First-principles data

1. Mn13Fe3 in Amm2, under biaxial strain of -1.2% in the (100) plane: r2SCAN meta-GGA (remark: doubtful: it relaxed to a cell whose proportions differ from the given one's by over 8%) net spin moment 3.6 Bohr magnetons per atom
2. Nb2Co7 in C2/m, under biaxial strain of -1.6% in the (100) plane: DFT (PBEsol) net spin moment 0.6 Bohr magnetons per atom
3. CoRh2Se4 in C2/m, shear strain of +1.8% between the [001] and [010] directions: BEEF-vdW net spin moment 0.1 Bohr magnetons per atom
4. CsCuIrCl6 in P312: HLE17 net spin moment 0.1 Bohr magnetons per atom
5. IrMn in P4/mmm, +2.4% shear strain between [110] and [001]: HSE06 hybrid DFT net spin moment 0.2 Bohr magnetons per atom
6. ScMnCu2 in P4/mmm: DFT (PBEsol) net spin moment 0.5 Bohr magnetons per atom
7. PtCo8 in I4/mmm: r2SCAN meta-GGA net spin moment 1.7 Bohr magnetons per atom
8. Sc3CoRh2Pt6 in C2/m, ε_biax = -3.6% in the (001) plane, all other strains zero: BEEF-vdW net spin moment 0.1 Bohr magnetons per atom
9. MnAu5 in Pmmn: r2SCAN meta-GGA net spin moment 0.7 Bohr magnetons per atom
10. RhCuF6 in C2/m, ordered, space group C2/m, 100% unlike pairs: r2SCAN+rVV10 net spin moment 0.2 Bohr magnetons per atom
11. C6H18Cr2N12 in R-3: r2SCAN0 net spin moment 0.2 Bohr magnetons per atom
12. BeFe2Si in Fm-3m, on the lattice of CoFe2Si: r2SCAN meta-GGA net spin moment 1.0 Bohr magnetons per atom
13. C10H22MnN4O16P4 in P-1, pressurized to 2.5 GPa: HSE06 hybrid DFT net spin moment 0.1 Bohr magnetons per atom
14. Cd4MnPd5 in P4/mmm, AFM, alternating (001) planes: HSE06 hybrid DFT net spin moment 0.0 Bohr magnetons per atom
15. Co6PtGe4 in P3m1: r2SCAN meta-GGA net spin moment 0.6 Bohr magnetons per atom
16. Co3Cu5 in P4/mmm: r2SCAN meta-GGA net spin moment 0.7 Bohr magnetons per atom